Formula, Space group, System, Theory, Remark, Result
monoclinic HfO2, P21/c, "Mg on Hf's site next to Ti on Hf's site, charge 0, atom: Ti with 6 O at 1.92 to 2.30 Å, part of the defect", HSE06 ΔSCF on r²SCAN geometries, "such values missed their lab check, which had only other elements", Ti 2p core-level binding energy shift relative to substitutional Ti on the Hf site in charge state 0 -0.17 eV
W(110)-(2×1) with 0.5 ML of O in threefold hollow sites, -, "Cl atom (bonded to 3 W of the surface) of the adsorbed product of the step HfCl4 → HfCl3* + Cl*, adsorbed at a surface density of 0.88 × 10¹⁴ per cm²", RPBE ΔSCF on r²SCAN+rVV10 geometries, "its lab check passed, but had no case like this; the product may have lower forms", BE(Cl 2p3/2) relative to the Fermi edge with single-line experimental calibration 199.25 eV
adsorbate-free RuAl(110), -, "ordered monolayer of the alkyne C10H18 (R-C≡CH → RCC* + ½ H2, R = octyl)", BEEF-vdW on rev-vdW-DF2 geometries, "not checked against measurements; r2SCAN+rVV10's magnetism here may be an artefact; a small difference, which magnifies errors", ΔE_rxn per additional molecule for a coverage change from 3.19 to 3.99 nm⁻² (exothermic if negative) -3.3 eV; ΔE_rxn per additional molecule for a coverage change from 3.99 to 5.32 nm⁻² (exothermic if negative) -1.9 eV
clean Ta(110), -, "Si atom (in SiH; bonded to H, and to 4 Ta of the surface) of reacted SiH2I2 (split into SiH (on Ta), H (on Ta) and 2 × I (on Ta)), adsorbed at a surface density of 0.81 × 10¹⁴ per cm²", PBEsol ΔSCF on r²SCAN+rVV10 geometries, not checked against measurements; other products may be lower, vacuum-referenced Si 2p3/2 binding-energy shift (work function of the adsorbate-free surface added) vs. gas-phase SiH2I2 (Si bonded to 2 H and 2 I) -4.59 eV
the product complex of the gas-phase protolysis MoHCp(CO)3 + HCl → MoHCl(CO)3 + CpH, -, singlet, r²SCAN-D4//ωB97X-D3(BJ), not checked against measurements, "H(298 K) − ΣH(free reactants, 298 K) 58.9 kJ mol⁻¹"
BN, No. 216, "boron vacancy defect paired with a silicon-on-boron substitution (Vac_B–Si_B), charge 0, spin 1, about Cs symmetry, nucleus: B with 4 N at 1.52 to 1.58 Å, 1.52 Å from the atom with the most spin", hybrid DFT (HSE06), -, nuclear quadrupole coupling constant of ¹¹B 0.34 MHz; asymmetry of the EFG tensor 0.87; integrated spin magnetization in the atom's Voronoi volume -0.007 electrons; atomic s spin population ρs (PAW sphere) -0.004 electrons; PAW-sphere p spin population of the atom -0.013 electrons
alpha-Al2O3, -, "interstitial ruthenium atom (Ru_i), charge +3, spin 1/2, about C1 symmetry, nucleus: Al with 6 O at 1.80 to 2.12 Å, 3.49 Å from the atom with the most spin", hybrid DFT (HSE06), -, e²qQ/h of ²⁷Al 3.07 MHz; asymmetry of the EFG tensor 0.56; integrated spin magnetization in the atom's Voronoi volume 0.003 electrons; atomic s spin population ρs (PAW sphere) 0.001 electrons; PAW-sphere p spin population of the atom 0.001 electrons; d-orbital spin population in the atom's PAW sphere 0.001 electrons
amorphous form of HfF4, -, "ligand transfer F* + TiCl4 → Cl* + TiFCl3, which hands Cl to a top Hf atom (originally bonded to 6 F), simulation cell with a 1.39 nm² cross-section parallel to the surface", RPBE//r²SCAN+rVV10, r2SCAN+rVV10 missed its lab check on barriers; a higher saddle may lie on the way; a lower path may exist; a more strongly bound state lies off this path; one site of one small amorphous model, "effective activation energy Ea,eff (largest uphill climb from any state to a later one, desorption included) 0.54 eV"
ZrO2/SiO2 on Si(001), -, O atom (bonded to 2 Si at 1.59 to 1.67 Å with an angle of 138°; 1.6 Å from the defect's centre; 0.1 Å into the Si from the Si/SiO2 interface at the channel's lower face) at a Si dangling bond (backed by two Si and one O) (charge +1; 1.0 Å into the Si from the Si/SiO2 interface at the channel's lower face) in a stack, HSE06 ΔSCF, atoms' shifts narrowly missed their lab check; one small model of the interface, defect-induced shift in the O 1s binding energy of the same atom 0.72 eV
c-Si, -, "interstitial nickel atom paired with substitutional selenium (Ni_i–Se_Si), M_tot = 0 μ_B at q = +2, M_tot = 1 μ_B at q = +1", hybrid DFT (HSE06), "such barriers missed their lab check, and real ones can be far lower", Marcus barrier for electron capture in charge state +2 1.73 eV
a-In-Zn-O (cation ratio In:Zn = 1:3), -, "O atom (bonded to 3 In; 2.65 Å from the defect) at an O vacancy holding two H (charge 0; as two H on metals; the missing O was bonded to 1 In and 3 Zn; nearest metals In at 2.0 Å, Zn at 2.1 Å, Zn at 2.1 Å, Zn at 2.3 Å and In at 3.3 Å)", LAK on r²SCAN geometries, such values missed their lab check; a learned potential made the glass, C_Q(¹⁷O) 4.53 MHz
a-In-Zn-O (cation ratio In:Zn = 5:1), -, "In atom (bonded to 6 O; 3.39 Å from the defect) at interstitial H (charge -1; as H on metal; nearest metals Zn at 1.7 Å, In at 1.9 Å, In at 2.3 Å, In at 3.1 Å and In at 3.4 Å)", DFT (r2SCAN), "such values missed their lab check, which had only other elements; a learned potential made the glass; usually not the lowest form at this charge", nuclear quadrupole interaction constant C_Q(¹¹⁵In) -268 MHz; asymmetry ηQ of the quadrupole coupling tensor 0.42
ordered Hf0.5Zr0.5O2, No. 7, "nitrogen-on-oxygen substitution (N_O), on the O site with 2 Hf + 2 Zr neighbours at a mean 2.19 Å, and after electron capture on the O site with 2 Hf + 2 Zr neighbours at a mean 2.19 Å, net spin 0 μB at charge +5 and 1 μB at charge +4, metastable at charge +4", hybrid DFT (HSE06), it has rearranged away from the named sites; one charge is never the lowest (negative U); an unsure charge correction; a lower structure may be missing; the host also self-traps holes; such values missed their lab check, full width at half maximum of the emission band at 0 K for hole capture at charge +4 0.47 eV
exchange reaction WH3Cl3(g) + BH3(g) → WH4Cl2(g) + BH2Cl(g), -, -, collision-limit rate theory on PW6B95-D3(BJ)//ωB97X-D3(BJ), "not checked against measurements; no saddle was found, and the real rate may be far lower; the path was sought to a higher form of the product, so it may be slower", log10 of an upper bound on the high-pressure-limit rate coefficient in cm³ molecule⁻¹ s⁻¹ at 100 °C -9.6; log10 of an upper bound on the high-pressure-limit rate coefficient in cm³ molecule⁻¹ s⁻¹ at 200 °C -9.4; log10 of an upper bound on the high-pressure-limit rate coefficient in cm³ molecule⁻¹ s⁻¹ at 300 °C -9.3; log10 of an upper bound on the high-pressure-limit rate coefficient in cm³ molecule⁻¹ s⁻¹ at 400 °C -9.2
amorphous In-Ga-Zn oxide (In:Ga:Zn = 2:3:1), -, "Zn atom (bonded to 4 O; 3.01 Å from the defect) at an O vacancy with one H 2.9 Å away (charge -1; as H on metal; the missing O was bonded to 1 In and 2 Ga; the metals nearest to the vacant site are Ga at 1.4 Å, Ga at 1.6 Å, In at 2.2 Å, Ga at 2.8 Å and Ga at 3.5 Å)", DFT (r2SCAN), "not checked against measurements; a learned potential made the glass; metals trap two of the electrons, and in HSE06 such forms are almost never as stable as charge +1; without the cell's charged background, about 0.2 eV higher per unit of positive charge; with the core hole its sign may differ", initial-state contribution to the Zn 1s binding energy shift from the average over Zn atoms in the defect-free film -0.11 eV; initial-state zinc 1s core-electron binding energy minus that of the same atom without the defect -0.03 eV
the gas-phase ligand exchange Ni(CH2CHCH2)2 + GeH4 → NiH(CH2CHCH2) + GeH3CH2CHCH2, -, -, r²SCAN-D4//ωB97X-D3(BJ), not checked against measurements; the saddle lies below the separated products, "ΔH‡ (298 K, singlet path, vs. separated reactants) 62.8 kJ mol⁻¹"